Calculated properties

Formula  Case  Theory  Remark  Atomic spin population (Voronoi partitioning) [electrons]
GaP  germanium replacing phosphorus, charge 0, spin 1/2, about C1 symmetry, nucleus: Ge with 4 Ga at 2.38 to 2.52 Å, part of the defect and with the most spin  PBEsol on HSE06 geometries  sensitive to the k-mesh  0.162